Simulation summary

| Crystal | System | Method | Energy relative to the I41/a structure [meV/atom] |
|---|---|---|---|
| stolzite (lead tungstate) | relaxed from C2/c | r²SCAN | 0.000 |